Calculated properties

PET-OMat-S (machine-learned potential) run on Ga5AlP2Sb4 [No. 1], neutral vacancy on the Ga sublattice (site 1 of 3), 24-atom cell, from the pure elements finished: formation enthalpy = 2.20 eV
GGA-PBEsol run on Ti3NbGe8 [C222], neutral Ti vacancy (site 2 of 2), 24-atom cell, from the pure elements finished: formation enthalpy = 3.29 eV
LDA run on BaPtGa3 [No. 107], neutral vacancy on the Pt sublattice, 25-atom cell, from the pure elements (remark: doubtful: it includes the strain energy of another functional's geometry) finished: formation enthalpy = 2.22 eV
r²SCAN+rVV10 run on Ti3In [No. 225], neutral vacancy on the Ti sublattice (next to 8 Ti), 32-atom cell, Ti-rich (remark: doubtful: it includes the strain energy of another functional's geometry) finished: formation enthalpy = 1.40 eV
r²SCAN run on HfWMo2Si8 [Cmmm], neutral Si vacancy (next to 4 Mo, 5 Si and 1 W), 24-atom cell, from the pure elements finished: formation enthalpy = 2.90 eV
GGA-PBEsol run on SnGe2Si5 [No. 111], neutral native Sn interstitial, 32-atom cell, from the pure elements (remark: doubtful: a label or description may not fit the structure that was computed) finished: formation enthalpy = 3.46 eV
GGA-PBEsol run on V4CrMn [No. 123], neutral vacancy on the vanadium sublattice (next to 1 Cr, 4 Mn and 9 V), 24-atom cell, from the pure elements finished: formation enthalpy = 3.81 eV
r²SCAN run on ZrTaIr2 [P4/mmm], neutral Ir-on-Zr antisite, 32-atom cell, from the pure elements finished: formation enthalpy = 0.46 eV
GGA-PBEsol run on TaSn3S6Se2, neutral vacancy on the S sublattice (site 3 of 6) in a sheet, 36-atom cell, from the pure elements finished: formation enthalpy = 1.71 eV
r²SCAN run on Sc3Cu6Ga5 [No. 12], neutral vacancy on the Sc sublattice (12-fold site), 28-atom cell, from the pure elements finished: formation enthalpy = 2.90 eV
OFR2 run on BeHgZn2Te4 [No. 82], neutral Cu in an interstitial position, 32-atom cell, from the pure elements (remark: doubtful: it includes the strain energy of another functional's geometry) finished: formation enthalpy = 1.93 eV
rVV10 run on Sr3Bi2S4Te2 [No. 166], neutral Bi-on-Te antisite defect, 33-atom cell, from the pure elements finished: formation enthalpy = 1.25 eV
r²SCAN+SOC run on Ca3Pt7Al2 [No. 12], neutral vacancy on the Pt sublattice (7-fold site), 36-atom cell, from the pure elements (remark: doubtful: it includes the strain energy of another functional's geometry) finished: formation enthalpy = 2.38 eV
HSE run on Mg2RuGa3 [No. 166], neutral Ga-on-Ru antisite defect, 24-atom cell, from the pure elements (remark: doubtful: it includes the strain energy of another functional's geometry) finished: formation enthalpy = 2.33 eV
r²SCAN+D3(BJ)-ATM run on KNaTa2O6 [Amm2], neutral Na vacancy, 40-atom cell, from the pure elements finished: formation enthalpy = 4.76 eV
BEEF-vdW run on YGaAl2 [No. 123], neutral vacancy on the Al sublattice, 32-atom cell, from the pure elements (remark: doubtful: it includes the strain energy of another functional's geometry) finished: formation enthalpy = 0.94 eV
HSE run on Cd2Zn3S2Se3 [No. 8], neutral vacancy on the Zn sublattice (next to 3 S and 1 Se), 30-atom cell, from the pure elements (remark: doubtful: it includes the strain energy of another functional's geometry) finished: formation enthalpy = 4.81 eV
r²SCAN run on InGa4AlSb6 [Cm], neutral Sb vacancy (site 2 of 4), 36-atom cell, from the pure elements (remark: doubtful) finished: formation enthalpy = 3.40 eV
HSE run on TaIrZn2 [I-4m2], neutral Ir-on-Zn antisite (site 2 of 2), 32-atom cell, from the pure elements (remark: doubtful: it includes the strain energy of another functional's geometry) finished: formation enthalpy = -0.61 eV
LDA run on TaWMoSe6 [No. 8], neutral vacancy on the Se sublattice (site 4 of 6), 27-atom cell, from the pure elements (remark: doubtful: it includes the strain energy of another functional's geometry) finished: formation enthalpy = 3.20 eV
HSE run on ZnO [No. 160], neutral vacancy on the Zn sublattice (site 3 of 3), 24-atom cell, O-rich (remark: doubtful: it includes the strain energy of another functional's geometry) finished: formation enthalpy = 3.75 eV
GGA-PBEsol run on La3Ag2Al7 [No. 166], neutral vacancy on the La sublattice (20-fold site), 48-atom cell, from the pure elements finished: formation enthalpy = 3.46 eV
r²SCAN+rVV10 run on Co3In2O8 [C2/m], neutral Co vacancy (site 2 of 2), 26-atom cell, from the pure elements (remark: doubtful: it includes the strain energy of another functional's geometry) finished: formation enthalpy = 5.89 eV
r²SCAN+SOC run on Sc8Bi3AsTe4 [R-3m], neutral Bi vacancy, 32-atom cell, from the pure elements (remark: doubtful: it includes the strain energy of another functional's geometry) finished: formation enthalpy = 2.90 eV
MACE-MPA-0 (machine-learned potential) run on LaPdNi4 [No. 65], neutral vacancy on the Ni sublattice (11-fold site), 36-atom cell, from the pure elements finished: formation enthalpy = 0.70 eV
HSE run on SnSi5 [P3m1], neutral Si-on-Sn antisite (site 2 of 2), 36-atom cell, Sn-rich (remark: doubtful: it includes the strain energy of another functional's geometry) finished: formation enthalpy = -0.83 eV
rSCAN run on Mg3ZnO4 [No. 44], neutral Mg-on-Zn antisite defect, 32-atom cell, from the pure elements (remark: doubtful: it includes the strain energy of another functional's geometry) finished: formation enthalpy = -2.75 eV
HSE run on Ba2Pd3In [No. 166], neutral Pd-on-In antisite defect, 24-atom cell, from the pure elements (remark: doubtful: it includes the strain energy of another functional's geometry) finished: formation enthalpy = -0.65 eV
HSE run on Sr2Rh4Sn3Bi [No. 115], neutral vacancy on the Sn sublattice (5-fold site), 30-atom cell, from the pure elements (remark: doubtful: it includes the strain energy of another functional's geometry) finished: formation enthalpy = 3.42 eV
r²SCAN run on K4Ta3BiO12 [No. 229], neutral vacancy on the K sublattice, 40-atom cell, from the pure elements finished: formation enthalpy = 5.00 eV
HSE06+D3(BJ) run on TiPt4S10 [No. 164], neutral vacancy on the S sublattice (site 1 of 5), 45-atom cell, from the pure elements (remark: doubtful: it includes the strain energy of another functional's geometry) finished: formation enthalpy = 2.88 eV
r²SCAN run on K2ZnF4 [I4/mmm], neutral F vacancy (2-fold site), 35-atom cell, from the pure elements finished: formation enthalpy = 6.16 eV